Simulation summary

| formula | space group | theory | theoretical bandgap [eV] |
|---|---|---|---|
| W2MgCaN4 | P-3m1 | DD-r²SCANH with spin-orbit coupling | 1.1 |